First-principles data

| Crystal | Symmetry | Theory | Remark | Maximum zone-center phonon frequency (no LO-TO splitting) [1/cm] |
|---|---|---|---|---|
| ZnTi3O7 | No. 9 | HSE06 | without LO-TO splitting | 865 |